Crystal, Symmetry, System, Theory, Remark, Result
LaIrIn5, P4/mmm, r2SCAN structure, HSE06 + Boltzmann transport with a constant mean free path, not checked against measurements, "orbital magnetoresistance with the field perpendicular to the current (three-axis average, field × mean free path = 100 T nm) 2.2 %; orbital magnetoresistance with the field perpendicular to the current (three-axis average, field × mean free path = 1000 T nm) 44 %; orbital Δρ/ρ (B ∥ I, three-axis average, Bℓ = 100 T nm) 0.59 %; orbital Δρ/ρ (B ∥ I, three-axis average, Bℓ = 1000 T nm) 11 %"
amorphous Ta₂O₅ with 4.7×10¹⁴ OH/cm², -, "reaction Ru(tmm)(CO)3 → Ru(tmm)(CO)2* + CO (Ru(tmm)(CO)3 = tricarbonyl(trimethylenemethane)ruthenium) at a full inhibitor layer of trimethoxy(propyl)silane (bound by Si(nPr)(OMe)3 + H* → SiC5H13O2* + CH4O; 1.6 per nm²), 1.27 nm² cell", rev-vdW-DF2//r2SCAN+rVV10, not checked against measurements; one patch of a glass that a learned potential made; the slab has a lower form, "reaction energy with the products still adsorbed, referenced to the separated reactants 0.63 eV; ΔE, separated reactants → separated products 0.93 eV"
interstitial H in amorphous In-Ga-Zn-O with an In:Ga:Zn atomic ratio of 4:1:1, -, "174-atom sample no. 4, Fermi level at the conduction band minimum, against ½H2", HSE06 (relaxed in HSE06), "a learned potential made the glass; the activation energy is too high, to judge by measurements", "sum of the lowest formation energy and the long-range migration barrier, charge +1 -0.07 eV"
"SiCl₂OCH(CH₃)₂* → SiClOCH(CH₃)₂* + Cl* on C49 TiSi₂(021) (Si-terminated, a < c < b setting)", -, -, rev-vdW-DF2, "this method missed its lab check; the barrier may be too low, as DFT didn't follow the whole path", "ETS − EIS, with the adsorbed reactant as initial state 0.34 eV"
amorphous In-Ga-O with In:Ga = 1:1, -, "Ga atom (bonded to 5 O; 3.47 Å from the defect) at an O vacancy (charge +2; the missing O was bonded to 3 In and 1 Ga; nearest metals Ga at 2.0 Å, In at 2.3 Å, In at 2.5 Å, In at 2.7 Å and In at 3.3 Å)", LAK on r2SCAN geometries, such values missed their lab check; a learned potential made the glass, quadrupole interaction constant C_Q of the ⁷¹Ga nucleus 17.4 MHz
wurtzite Al0.83Sc0.17N with Y on 16.7% of the cation sites, -, "stress-free, one quasi-random Al32Sc8Y8N48 cell, uniform polarization reversal through the layered hexagonal structure", r2SCAN+rVV10, -, V‡ per cation site 23.08 Å^3; lattice parameter ratio c/a of the transition-state structure 1.274; calculated band gap (at the transition state) 1.91 eV
"OH-terminated α-cristobalite SiO₂(101), 4.9 single SiOH/nm²", -, "reaction O-AlMe2* → O-Al(CH2)* + CH4 (hydrogen transfer between ligands; following O-H* + AlMe3 → O-AlMe2* + CH4; the grafted Al is bonded to one O and one OH of the surface), 1.63 nm² cell", ωB97M-V//r2SCAN+rVV10, not checked against measurements; a lower path may exist, activation energy 3.43 eV
(110) MgF₂, -, "ligand transfer F* + SiCl2(CH3)2 → Cl* + SiFCl(CH3)2, which hands Cl to a top Mg atom (originally bonded to 5 F), 1.58 nm² cell", RPBE//r2SCAN+rVV10, r2SCAN+rVV10 missed its lab check on barriers; the ligand ends on another atom, "effective barrier including desorption, defined as the largest rise from any state to a later state 0.92 eV"
gas-phase reaction Rh(acac)(cod) → Rh(acac) + cod, -, "acac: acetylacetonate, cod: 1,5-cyclooctadiene", RPBE//PBE0-D3(BJ), not checked against measurements; a ground state's spin is unsure, enthalpy of reaction at 298 K 300.4 kJ/mol
the aqueous cleavage of the Ga-As bond of Ga(OH)2(H2O)-AsH2 (a cluster model of GaAs) by HBr, -, "3 further explicit waters, etchant at 1 mol/L, its parts already together, a path on which the metal first binds the new group", DLPNO-CCSD(T)/CBS//B3LYP-D4 plus ωB97M-V/SMD solvation, "this method missed its lab check; the metal has fewer neighbors than in many solids, so may react far more easily than its film; the metal may hold too few waters; ωB97M-V's barriers on metals are below measured ones", Gibbs free energy of activation ΔG‡ at 25 °C for the greatest climb from the reactants or any previously reached minimum 84.8 kJ/mol; common logarithm of the transition-state theory (TST) rate per bond per second with 1 molar pre-associated etchant at 25 °C -2.1
"Mn–Ge pair (neutral atoms, isolated)", -, "lowest electronic state found, relative to the separate atoms", scalar-relativistic LDA, not checked against measurements, interaction energy ΔE_int at 0.6 Å 689.3 eV; interaction energy ΔE_int at 0.7 Å 409.5 eV; interaction energy ΔE_int at 0.8 Å 251.6 eV; interaction energy ΔE_int at 0.9 Å 154.5 eV; interaction energy ΔE_int at 1 Å 94.92 eV; interaction energy ΔE_int at 1.1 Å 58.80 eV
clean Cu(111), -, "reaction [C8H20NSi]* + HfCp(NMe2)3 → NMe2* + [C8H20NSi]Hf(C5H5)(NMe2)2* (HfCp(NMe2)3 = (cyclopentadienyl)tris(dimethylamido)hafnium) at a full inhibitor layer of butyl(dimethylamino)dimethylsilane (bound by SiMe2(nBu)(NMe2) → SiC8H20N* + ½ H2; 1.3 per nm²), less one molecule per cell,, 1.48 nm² cell", r2SCAN+rVV10, "not checked against measurements; from a constrained structure, not a true saddle", apparent barrier (transition state vs. separated reactants) 1.52 eV; energy barrier with respect to the adsorbed state 2.79 eV
diamond-cubic germanium, -, "substitutional Ga adjacent to substitutional P, at the measured lattice, charge 0, C3v symmetry, local vibrational mode: the 2nd highest of 2", RPBE, -, vibrational wavenumber in the harmonic approximation using a cell with 64 sites and a single k point 342 cm-1
alpha-aluminum(III) oxide, R-3c, "W substituting for Al, in its lowest form at each charge", HSE, the supercell may bias an open shell's anisotropy; not checked against measurements, "change in defect formation energy at -1.5% volumetric strain under hydrostatic deformation, charge state +1, Fermi level at the VBM 216 meV; change in defect formation energy at +1.5% volumetric strain under hydrostatic deformation, charge state +1, Fermi level at the VBM -207 meV; change in defect formation energy at -2% biaxial strain in the (001) plane for charge state +1, with the Fermi level at the VBM 493 meV; change in defect formation energy at +2% biaxial strain in the (001) plane for charge state +1, with the Fermi level at the VBM -275 meV; formation enthalpy change of the defect in charge state +1 with uniaxial loading along [100] to -1% strain, preferred orientation, Fermi energy at the valence-band edge 80 meV; formation enthalpy change of the defect in charge state +1 with uniaxial loading along [100] to +1% strain, preferred orientation, Fermi energy at the valence-band edge -63 meV"
"tetragonal (P42/nmc) HfO₂ co-doped with Y on 3.12% and Sc on 3.12% of the cation sites, with compensating vacancies on 1.56% of the O sites", -, "stress-free, one quasi-random Hf30YScO63 cell", r²SCAN, "not checked against measurements; the tetragonal cell is distorted, and is tetragonal only on average", orientationally averaged ε∞ 4.65
lead zirconate titanate 50/50, R3m, Cr substituting for Zr, r²SCAN, -, "shortest Cr–O bond length, q = +2 1.66 angstrom; Cr off-site displacement, q = +2 0.19 angstrom; shortest Cr–O bond length, q = +1 1.63 angstrom; Cr off-site displacement, q = +1 0.25 angstrom; shortest Cr–O bond length, q = 0 1.78 angstrom; Cr off-site displacement, q = 0 0.10 angstrom"
bixbyite In2O3, Ia-3, "F on O's site next to a vacancy of In, charge -1, spin 1/2, on the In site with 6 O at a mean 2.19 Å, about C1 symmetry, nucleus: In with 6 O at 2.08 to 2.22 Å, 2.17 Å from the atom with the most spin", r2SCAN on HSE06 geometries, this charge is never the stable one, CQ(¹¹⁵In) -160 MHz; net spin within the atom's Voronoi cell -0.009 electrons
the reaction CH3C(CH)NH* → CH3C(CH)N* + H* on Al/Ni-terminated NiAl(110), -, -, harmonic transition-state theory on r2SCAN+rVV10//rev-vdW-DF2, the same calculation in rev-vdW-DF2 missed its lab check on barriers, "log10(kf/s⁻¹) at 200 °C 0.5; log10(kf/s⁻¹) at 300 °C 2.6; log10(kf/s⁻¹) at 400 °C 4.1; log10 of the reverse rate constant in s⁻¹ at 300 °C, per site at unit coverages 2.1"
gaseous SnMe3(OCH2CF3), -, "name: trimethyl(2,2,2-trifluoroethoxo)tin", PBE0-D3(BJ)//ωB97X-D3(BJ), not checked against measurements, vertical ionization energy 9.26 eV; adiabatic ionization potential 8.75 eV
the reaction SiCl2I* → SiClI* + Cl* on Si-terminated tetragonal MoSi2(112), -, -, r2SCAN+rVV10//rev-vdW-DF2, the same calculation in rev-vdW-DF2 missed its lab check; the saddle has no imaginary mode on a rigid slab, "ETS − EIS, with the adsorbed reactant as initial state 0.19 eV"
molybdenite (moly disulfide), P6₃/mmc, Ge substituting for S, DD-RSH-CAM, -, "0–0 transition energy for hole capture starting from charge state -2 0.96 eV; relaxation energy for hole capture in charge state -2 0.10 eV; mean phonon energy Eph for capture of a hole by the -2 charge state 25 meV; lower bound on the Huang–Rhys factor S for hole capture in charge state -2 4.0; classical activation energy for non-radiative capture of a hole by the defect with charge -2 1.87 eV; Eem (radiative h⁺ capture, initial charge -2) 0.86 eV"
"HfO₂ (polar orthorhombic, Pca2_1) co-doped with La on 6.25% and Ce on 3.12% of cation sites, with charge-compensating vacancies on 1.56% of the O sublattice", -, "stress-free, one quasi-random Hf29La2CeO63 cell, single domain, axis 1 the long one and 3 along the polarization as counted from fluorite", r2SCAN+rVV10, not checked against measurements, piezoelectric coefficient e33 -1.50 C/m2; piezoelectric coefficient e31 -1.37 C/m2; piezoelectric coefficient e32 -1.38 C/m2; piezoelectric coefficient e15 -0.21 C/m2; piezoelectric coefficient e24 0.61 C/m2
wurtzite aluminium nitride, -, "As substituting for Al, charge -3, spin 1/2, about C1 symmetry, nucleus: N with 3 Al at 1.79 to 1.81 Å, 2.57 Å from the atom with the most spin", HSE, this charge is never the stable one, isotropic ¹⁴N hfcc 42.7 MHz; nitrogen-14 anisotropic hyperfine parameter (A∥ − a)/2 8.55 MHz; quadrupolar coupling constant CQ for nitrogen-14 -0.23 MHz; asymmetry of the EFG tensor 0.81; net spin within the atom's Voronoi cell 0.175 electrons; s contribution to the site's PAW-sphere spin magnetisation 0.016 electrons
gas-phase DEA reaction e⁻ + SiBr → Si + Br⁻, -, -, r2SCAN-D4//ωB97X-D3(BJ), not checked against measurements, thermochemical threshold at 0 K 0.52 eV